Computed values

When aluminum-site lithium in wurtzite AlN (P63mc, no. 186) (charge -2, defect conc. 1E20 cm-3, w/o free-carrier scattering) is calculated with PBEsol (partly with r²SCAN force constants) + T-matrix and Boltzmann transport (remark: the same calculation in r2SCAN missed its lab check on dopants that give free carriers; the defect's scattering is probably a little low), the average inverse relaxation time for phonon-defect scattering at 2 THz (force-constant change ΔK only) is 0.33 ns⁻¹, the average inverse relaxation time for phonon-defect scattering at 3 THz (force-constant change ΔK only) is 1.8 ns⁻¹, the average inverse relaxation time for phonon-defect scattering at 4 THz (force-constant change ΔK only) is 6.7 ns⁻¹, the average inverse relaxation time for phonon-defect scattering at 6 THz (force-constant change ΔK only) is 130 ns⁻¹, the average inverse relaxation time for phonon-defect scattering at 8 THz (force-constant change ΔK only) is 130 ns⁻¹ and the average inverse relaxation time for phonon-defect scattering at 12 THz (force-constant change ΔK only) is 160 ns⁻¹.
We ran PBEsol (partly with r²SCAN force constants) + T-matrix and Boltzmann transport on a platinum interstitial in diamond cubic Si (Fd-3m, no. 227) (N_defect = 1E+20 cm-3, zero defect charge) (remark: the same calculation in r2SCAN missed its lab check; from a small supercell, whose images affect the defect strongly; rough, as an atom is too loosely held to be harmonic; rough, as it relaxed to another structure than r2SCAN's; that move may be an artifact of one k-point; rough, as its distortion may be an artifact of one k-point) and found that its average inverse relaxation time for phonon-defect scattering at 1 THz (force-constant change ΔK only) is 0.051 ns⁻¹, its average inverse relaxation time for phonon-defect scattering at 1.5 THz (force-constant change ΔK only) is 0.30 ns⁻¹, its average inverse relaxation time for phonon-defect scattering at 2 THz (force-constant change ΔK only) is 1.2 ns⁻¹, its average inverse relaxation time for phonon-defect scattering at 3 THz (force-constant change ΔK only) is 60 ns⁻¹, its average inverse relaxation time for phonon-defect scattering at 4 THz (force-constant change ΔK only) is 110 ns⁻¹ and its average inverse relaxation time for phonon-defect scattering at 6 THz (force-constant change ΔK only) is 130 ns⁻¹.
When carbon-site iron in 3C-SiC (1×10²⁰ defects per cm³, +1 charge state, spin 1/2, Fe relaxed to an interstitial-like position next to its vacated site, excluding scattering by free carriers) is calculated with HSE06 (partly with r²SCAN force constants) + T-matrix and Boltzmann transport (remark: the same calculation in r2SCAN missed its lab check on dopants that give free carriers; the defect's scattering is probably a little low; leaves out scattering by the defect's spin or reorientation; from a small supercell, whose images affect the defect strongly), the average inverse relaxation time for phonon-defect scattering at 2 THz (force-constant change ΔK only) is 0.58 ns⁻¹, the average inverse relaxation time for phonon-defect scattering at 3 THz (force-constant change ΔK only) is 4.1 ns⁻¹, the average inverse relaxation time for phonon-defect scattering at 4 THz (force-constant change ΔK only) is 24 ns⁻¹, the average inverse relaxation time for phonon-defect scattering at 6 THz (force-constant change ΔK only) is 250 ns⁻¹, the average inverse relaxation time for phonon-defect scattering at 8 THz (force-constant change ΔK only) is 160 ns⁻¹ and the average inverse relaxation time for phonon-defect scattering at 12 THz (force-constant change ΔK only) is 140 ns⁻¹.
When phosphorus-site arsenic in zincblende InP (N_defect = 1E+20 cm-3, zero defect charge) is calculated with HSE06 (partly with r²SCAN force constants) + T-matrix and Boltzmann transport (remark: the same calculation in r2SCAN missed its lab check), the average inverse relaxation time for phonon-defect scattering at 0.5 THz (force-constant change ΔK only) is 0.00052 ns⁻¹, the average inverse relaxation time for phonon-defect scattering at 1 THz (force-constant change ΔK only) is 0.014 ns⁻¹, the average inverse relaxation time for phonon-defect scattering at 1.5 THz (force-constant change ΔK only) is 0.20 ns⁻¹, the average inverse relaxation time for phonon-defect scattering at 2 THz (force-constant change ΔK only) is 3.8 ns⁻¹ and the average inverse relaxation time for phonon-defect scattering at 3 THz (force-constant change ΔK only) is 3.7 ns⁻¹.
When gallium-site molybdenum in 3C-GaP (charge -1, defect conc. 1E20 cm-3, w/o free-carrier scattering) is calculated with r²SCAN + T-matrix and Boltzmann transport (remark: this method missed its lab check on dopants that give free carriers; the defect's scattering is probably a little low), the average inverse relaxation time for phonon-defect scattering at 0.5 THz (force-constant change ΔK only) is 0.0022 ns⁻¹, the average inverse relaxation time for phonon-defect scattering at 1 THz (force-constant change ΔK only) is 0.032 ns⁻¹, the average inverse relaxation time for phonon-defect scattering at 1.5 THz (force-constant change ΔK only) is 0.17 ns⁻¹, the average inverse relaxation time for phonon-defect scattering at 2 THz (force-constant change ΔK only) is 1.1 ns⁻¹ and the average inverse relaxation time for phonon-defect scattering at 3 THz (force-constant change ΔK only) is 18 ns⁻¹.
We ran r²SCAN + T-matrix and Boltzmann transport on Ge on Ga's site in α-Ga2O3 (R-3c) (charge +1, no free-carrier scattering, 1e20 defects/cm³) (remark: this method missed its lab check on dopants that give free carriers; the defect's scattering is probably a little low) and found that its average inverse relaxation time for phonon-defect scattering at 1.5 THz (force-constant change ΔK only) is 0.067 ns⁻¹, its average inverse relaxation time for phonon-defect scattering at 2 THz (force-constant change ΔK only) is 0.32 ns⁻¹, its average inverse relaxation time for phonon-defect scattering at 3 THz (force-constant change ΔK only) is 3.6 ns⁻¹, its average inverse relaxation time for phonon-defect scattering at 4 THz (force-constant change ΔK only) is 22 ns⁻¹, its average inverse relaxation time for phonon-defect scattering at 6 THz (force-constant change ΔK only) is 14 ns⁻¹ and its average inverse relaxation time for phonon-defect scattering at 8 THz (force-constant change ΔK only) is 36 ns⁻¹.
We ran r²SCAN + T-matrix and Boltzmann transport on P on In's site in wurtzite InN (P63mc) (charge +2, no free-carrier scattering, 1e20 defects/cm³) (remark: this method missed its lab check on dopants that give free carriers; the defect's scattering is probably a little low) and found that its average inverse relaxation time for phonon-defect scattering at 0.5 THz (force-constant change ΔK only) is 0.0054 ns⁻¹, its average inverse relaxation time for phonon-defect scattering at 1 THz (force-constant change ΔK only) is 0.12 ns⁻¹, its average inverse relaxation time for phonon-defect scattering at 1.5 THz (force-constant change ΔK only) is 1.0 ns⁻¹, its average inverse relaxation time for phonon-defect scattering at 2 THz (force-constant change ΔK only) is 6.0 ns⁻¹, its average inverse relaxation time for phonon-defect scattering at 3 THz (force-constant change ΔK only) is 58 ns⁻¹ and its average inverse relaxation time for phonon-defect scattering at 4 THz (force-constant change ΔK only) is 75 ns⁻¹.
We ran r²SCAN + T-matrix and Boltzmann transport on antimony-site oxygen in AlSb (F-43m, no. 216) (1E20 defects/cm3 of charge -1, O relaxes away from the ideal site, phonon scattering by carriers not included) (remark: this method missed its lab check on dopants that give free carriers; the defect's scattering is probably a little low) and found that its average inverse relaxation time for phonon-defect scattering at 0.5 THz (force-constant change ΔK only) is 1.6 ns⁻¹, its average inverse relaxation time for phonon-defect scattering at 1 THz (force-constant change ΔK only) is 91 ns⁻¹, its average inverse relaxation time for phonon-defect scattering at 1.5 THz (force-constant change ΔK only) is 67 ns⁻¹, its average inverse relaxation time for phonon-defect scattering at 2 THz (force-constant change ΔK only) is 73 ns⁻¹ and its average inverse relaxation time for phonon-defect scattering at 3 THz (force-constant change ΔK only) is 110 ns⁻¹.
We ran HSE06 (partly with r²SCAN force constants) + T-matrix and Boltzmann transport on zinc-site magnesium in ZnInGaO4 (R3m, no. 160) (ordered structure, neutral charge state, defect concentration 1×10²⁰ cm⁻³) (remark: the same calculation in r2SCAN missed its lab check; the real, disordered material conducts heat much less well) and found that its average inverse relaxation time for phonon-defect scattering at 0.5 THz (force-constant change ΔK only) is 0.00028 ns⁻¹, its average inverse relaxation time for phonon-defect scattering at 1 THz (force-constant change ΔK only) is 0.0043 ns⁻¹, its average inverse relaxation time for phonon-defect scattering at 1.5 THz (force-constant change ΔK only) is 0.028 ns⁻¹, its average inverse relaxation time for phonon-defect scattering at 2 THz (force-constant change ΔK only) is 0.11 ns⁻¹, its average inverse relaxation time for phonon-defect scattering at 3 THz (force-constant change ΔK only) is 2.8 ns⁻¹ and its average inverse relaxation time for phonon-defect scattering at 4 THz (force-constant change ΔK only) is 4.5 ns⁻¹.
We ran r²SCAN + T-matrix and Boltzmann transport on substitutional beryllium in diamond (C) (charge -2, defect conc. 1E20 cm-3, w/o free-carrier scattering) (remark: this method missed its lab check on dopants that give free carriers) and found that its average inverse relaxation time for phonon-defect scattering at 4 THz (force-constant change ΔK only) is 0.053 ns⁻¹, its average inverse relaxation time for phonon-defect scattering at 6 THz (force-constant change ΔK only) is 0.28 ns⁻¹, its average inverse relaxation time for phonon-defect scattering at 8 THz (force-constant change ΔK only) is 0.95 ns⁻¹, its average inverse relaxation time for phonon-defect scattering at 12 THz (force-constant change ΔK only) is 6.7 ns⁻¹, its average inverse relaxation time for phonon-defect scattering at 16 THz (force-constant change ΔK only) is 63 ns⁻¹ and its average inverse relaxation time for phonon-defect scattering at 24 THz (force-constant change ΔK only) is 71 ns⁻¹.
We ran r²SCAN + T-matrix and Boltzmann transport on oxygen-site chlorine in c-In2O3 (charge +1, defect conc. 1E20 cm-3, w/o free-carrier scattering) (remark: this method missed its lab check on dopants that give free carriers; the defect's scattering is probably a little low) and found that its average inverse relaxation time for phonon-defect scattering at 0.5 THz (force-constant change ΔK only) is 0.018 ns⁻¹, its average inverse relaxation time for phonon-defect scattering at 1 THz (force-constant change ΔK only) is 0.30 ns⁻¹, its average inverse relaxation time for phonon-defect scattering at 1.5 THz (force-constant change ΔK only) is 1.9 ns⁻¹, its average inverse relaxation time for phonon-defect scattering at 2 THz (force-constant change ΔK only) is 11 ns⁻¹, its average inverse relaxation time for phonon-defect scattering at 3 THz (force-constant change ΔK only) is 47 ns⁻¹ and its average inverse relaxation time for phonon-defect scattering at 4 THz (force-constant change ΔK only) is 42 ns⁻¹.
We ran r²SCAN + T-matrix and Boltzmann transport on oxygen-site carbon in cassiterite (SnO2) (1×10²⁰ cm⁻³ defects in the +4 charge state, C displaced on relaxation into an interstitial–vacancy-like pair, without phonon–carrier scattering) (remark: this method missed its lab check on dopants that give free carriers; the defect's scattering is probably a little low) and found that its average inverse relaxation time for phonon-defect scattering at 1.5 THz (force-constant change ΔK only) is 41 ns⁻¹, its average inverse relaxation time for phonon-defect scattering at 2 THz (force-constant change ΔK only) is 230 ns⁻¹, its average inverse relaxation time for phonon-defect scattering at 3 THz (force-constant change ΔK only) is 220 ns⁻¹, its average inverse relaxation time for phonon-defect scattering at 4 THz (force-constant change ΔK only) is 170 ns⁻¹, its average inverse relaxation time for phonon-defect scattering at 6 THz (force-constant change ΔK only) is 200 ns⁻¹ and its average inverse relaxation time for phonon-defect scattering at 8 THz (force-constant change ΔK only) is 190 ns⁻¹.